According to GGA-PBEsol, a (001)-oriented manganese hexafluorotitanate surface (space group Fm-3m) (11.9 Å thick film) has an ionization potential of 6.23 eV.